First-principles data

α-cristobalite SiO2(101) with 4.9 single silanols per nm², band of the Si-O stretch of OH bonded to Si (mixed with the motion of the slab's own bonds; 2 modes per cell) at the reacting site after the step O-MoCl4* + SiH4 → O-MoHCl3* + SiH3Cl (earlier: MoCl5 binds at O-H and loses Cl as HCl), 1.6 nm² cell by rev-vdW-DF2 (remark: the product may have lower forms) -> mean length of the bonds involved in the stretch 1.635 angstrom
hydroxyl-covered (0001) face of alpha-Al2O3 with 15.3 bridged OH groups/nm², band of the symmetric Ru-C stretch of C bonded to O and Ru (mixed with the symmetric Ru-C stretch of C bonded to three C and Ru; skeletal bend at C bonded to three C and Ru; one mode per cell) at the reacting site after the step Ru(dmbd)(CO)3 → Ru(dmbd)(CO)2* + CO (dmbd = 2,3-dimethylbutadiene), 1.4 nm² cell by r2SCAN+rVV10 (remark: the product may have lower forms) -> mean length of the bonds involved in the stretch 1.876 angstrom, Cartesian force constant of the bonded pair projected onto the bond axis 11.3 eV/Å², contribution of the assigned motion to the band 37 %
Si(110) with adsorbed H covering the rest of the surface, band of the Si-H stretch of SiH bonded to three Si (mixed with the As-H stretch of AsH2 bonded to Si; 3 modes per cell) at the reacting site after the step AsH3(g) → AsH2* + H* (at two bonded surface atoms (bare Si and bare Si)), 1.3 nm² cell by GGA-PBEsol (remark: the product may have lower forms) -> mean length of the bonds involved in the stretch 1.508 angstrom
amorphous Si3N4 surface terminated with 4.3 NH2 and 4.3 NH groups per nm², band of the antisymmetric N-H stretch of weakly hydrogen-bonded NH2 bonded to Si (mixed with the symmetric N-H stretch of hydrogen-bonded NH2 bonded to Si; one mode per cell) at the reacting site before the step N-H* + SiMe3(NMe2) → N-SiMe3* + HNMe2, 1.2 nm² cell by rev-vdW-DF2 (remark: one small patch, and a learned potential made the glass) -> mean length of the bonds involved in the stretch 1.026 angstrom
adsorbate-free Mo(110), band of the C-H stretch of CH3 bonded to three Mo (one mode per cell) at the reacting site before the step Me* → CH2* + H* (earlier: Me is adsorbed alone), 1.1 nm² cell by GGA-PBEsol -> mean length of the bonds involved in the stretch 1.127 angstrom
ruthenium(0001) carrying a quarter monolayer of oxygen in hcp hollows, (2×2), band of the Ru-O stretch of O bonded to Mo and Ru (one mode per cell) at the reacting site after the step MoO2Cl2 → MoO2Cl* + Cl*, 1.0 nm² cell by rev-vdW-DF2 (remark: the product may have lower forms) -> mean length of the bonds involved in the stretch 2.133 angstrom
hydroxylated monoclinic HfO2(-111) with terminal and bridging OH densities of 2.3 and 2.3 nm⁻² respectively, band of the Mo-O stretch of OH bonded to Hf and Mo (one mode per cell) at the reacting site after the step O-MoF5* + H2O → O-MoF4(OH)* + HF (earlier: MoF6 binds at O-H and loses F as HF), 1.3 nm² cell by GGA-PBEsol (remark: other bonds also changed, which the equation doesn't show; the product may have lower forms) -> mean length of the bonds involved in the stretch 2.002 angstrom
a-InGaZnO4 (6.9 OH/nm²), band of the Zn-O stretch of O bonded to Ga and Zn (mixed with the Ga-O stretch of O bonded to Ga and Zn; one mode per cell) at the reacting site after the step O-H* + O-ZnEt* → (O)2Zn* + C2H6 (earlier: ZnEt2 binds at O-H and loses Et as C2H6), 1.2 nm² cell by r2SCAN+rVV10 (remark: one small patch, and a learned potential made the glass; the product may have lower forms) -> mean length of the bonds involved in the stretch 1.806 angstrom, Cartesian force constant of the bonded pair projected onto the bond axis 17.6 eV/Å², contribution of the assigned motion to the band 41 %